Q: What does GGA-PBEsol give for TiAl2Si (I-4m2)?
A: The electronic DOS in a window of about ±0.2 eV centered on the Fermi energy is 0.239 states/eV per atom, the avg. Fermi velocity vF is 2.863 10⁵ m/s, the Voigt–Reuss–Hill shear modulus is 97.84 GPa, the E_VRH is 232.5 GPa, the elastic stiffness constant C11 is 238.7 GPa and the elastic stiffness constant C12 is 91.19 GPa.